According to DFT-r2SCAN, K2EuTa2O7 [I4/mmm] has a shortest Ta–O distance of 1.85 Å, a shortest K–O distance of 2.72 Å and a shortest Eu–O distance of 2.74 Å.